DFT results

CoMn (P-6m2) (+3% uniaxial strain along [0001]) was studied in MEAM (force field), where its V/N equals 11.6 Å³/atom.
Co4Fe5Ni3Pt2 (P4mm) (+1.5% uniaxial strain along [001]) was studied in DFT (PBE), where its average lateral strain equals -0.625 %.